Simulation summary

We ran HSE06 with spin–orbit coupling on the GaAs/In0.4375Ga0.5625As0.9375P0.0625 heterojunction, strained to GaAs (001) and found that its electron barrier from the first layer into the second is -0.304 eV, its hole barrier from the first layer into the second is -0.132 eV, its computed first layer's gap is 1.30 eV and its computed second layer's gap is 0.868 eV.

We ran r2SCAN+rVV10 on BeSe(110)/PbSe(110) and found that its work of separation is 0.353 J/m², its shortest distance across is 2.29 Å and its interface dipole is 1.38 eV.

We ran r2SCAN+rVV10 with HSE06 band edges on Sb2Se3(100) on ZnSnP2(110) and found that its valence offset (film less substrate) is -0.236 eV and its conduction offset (film less substrate) is -0.612 eV.

When hexagonal Si3N4(11-20)/SrTiO3(100), fit 2 is calculated with r2SCAN+rVV10, the work of separation is 2.11 J/m², the shortest distance across is 1.62 Å and the interface dipole is 1.48 eV.

When cubic HfO2(111) on LaOS(110) is calculated with r2SCAN+rVV10 with HSE06 band edges, the valence offset (film less substrate) is -3.04 eV and the conduction offset (film less substrate) is -0.124 eV.

We ran r2SCAN+rVV10 on Ru(0001)/Bi2Al4O9(010) and found that its shortest distance across is 2.35 Å and its interface dipole is 1.80 eV.

We ran r2SCAN+rVV10 with HSE06 band edges on Fm-3m LaSe(100) on F-43m BeS(100) (remark: this method failed a lab check: a barrier's change between two metals on one substrate) and found that its electron barrier is 0.784 eV and its hole barrier is 3.29 eV.

When Sr2NBr(10-14) on AgIn5Se8(001) is calculated with r2SCAN+rVV10 with HSE06 band edges, the valence offset (film less substrate) is 0.828 eV and the conduction offset (film less substrate) is 2.53 eV.

We ran r2SCAN+rVV10 on Nb2Se3(10-1)/Ga2AsP(100) [zincblende (110)] (remark: this method failed a lab check: work of separation) and found that its work of separation is 0.304 J/m².

We ran r2SCAN+rVV10 on Pd4Se(110)/MoN(10-11) and found that its work of separation is 3.13 J/m², its shortest distance across is 2.08 Å and its contact potential is 0.825 eV.

We ran r2SCAN+rVV10 on LiOH(001)/BiOCl(001) and found that its work of separation is 0.175 J/m², its shortest distance across is 2.48 Å and its interface dipole is -0.0531 eV.

We ran r2SCAN+rVV10 with HSE06 band edges on BaMg2Bi2(0001) on InP(111)B and found that its valence offset (film less substrate) is 0.457 eV and its conduction offset (film less substrate) is -0.355 eV.

When ErSi on a Ge(100) substrate is calculated with r2SCAN, the interface energy is -0.139 J/m².

We ran r2SCAN+rVV10 on Ru(0001) on BaWO4(001) (scheelite structure) and found that its spacing is 1.67 Å.

When InZnAsTe in No. 160 is calculated with r2SCAN, the energy of formation is -0.47 eV/atom.

When Pm-3m RuAl(110) on R-3m KPrTe2(10-14), fit 2 is calculated with r2SCAN+rVV10 with HSE06 band edges (remark: this method failed a lab check: a barrier's change between two metals on one substrate; 4f levels left out), the electron barrier is 0.617 eV and the hole barrier is 0.984 eV.

We ran r2SCAN on Y3TaO7 in C2221 and found that its energy of formation is -3.71 eV/atom.

We ran r2SCAN+rVV10 with HSE06 band edges on HgCdTe2(100) [zincblende (110)] on SrO(100) and found that its valence offset (film less substrate) is 1.72 eV and its conduction offset (film less substrate) is -2.62 eV.

We ran r2SCAN+rVV10 on Pm-3m BaSnO3(100) on P63/mmc MoSe2(0001) and found that its work of separation is 0.537 J/m², its shortest distance across is 2.96 Å and its interface dipole is 0.493 eV.

When TiAl(001)/Sr2In2O5(100) is calculated with r2SCAN+rVV10, the shortest distance across is 1.83 Å.

When P-31m Ta2N(10-10) on P42/mbc SeO2(100) is calculated with r2SCAN+rVV10 with HSE06 band edges (remark: this method failed a lab check: a barrier's change between two metals on one substrate), the electron barrier is 2.15 eV and the hole barrier is 2.87 eV.

We ran r2SCAN+rVV10 on NaLuS2(10-11)/NaHF2(11-20), fit 3 and found that its work of separation is 0.730 J/m², its shortest distance across is 2.12 Å and its interface dipole is 0.948 eV.

We ran r2SCAN+rVV10 on PrB6(111)/trigonal GeO2(10-10) and found that its shortest distance across is 1.51 Å and its interface dipole is -1.25 eV.

When Ba2ZnSb2(110) on trigonal La2O3(0001) is calculated with r2SCAN+rVV10 with HSE06 band edges, the valence offset (film less substrate) is 3.28 eV and the conduction offset (film less substrate) is -1.38 eV.